Simulation summary

At the rev-vdW-DF2 level, the band of the bend of OH bonded to Hf and Si (one mode per cell) at the reacting site after the step O-H* + HfI4 → O-HfI3* + HI on OH-terminated α-cristobalite SiO2(101) with 4.9 single Si-OH groups per nm² (1.6 nm² supercell) (remark: not checked against measurements; the product may have lower forms) shows an infrared intensity (per cell, field normal to the surface) of 110 km/mol. According to r²SCAN+rVV10, a polar tetragonal (P4mm) KNbO3(001) slab between the (001) faces of two short-circuited gold electrodes (16 cation planes, lower termination NbO2, upper termination KO, face-centered cubic Au epitaxially strained to the film, no intermixing, single domain, P away from the lower interface, planes counted from the lower interface, from which P points away) (remark: not checked against measurements) has an out-of-plane polar cation-anion offset in cation plane 1 of 0.21 Å, an out-of-plane polar cation-anion offset in cation plane 2 of 0.11 Å, an out-of-plane polar cation-anion offset in cation plane 3 of 0.20 Å, an out-of-plane polar cation-anion offset in cation plane 4 of 0.15 Å, an out-of-plane polar cation-anion offset in cation plane 5 of 0.19 Å and an out-of-plane polar cation-anion offset in cation plane 6 of 0.15 Å.